Computed values

When the cesium potassium lead chloride CsKPb2Cl6 (Amm2) (anion: Cl) is calculated with r²SCAN+rVV10, the ΔE_hydrolysis (to HCl) is 0.71 eV per H₂O.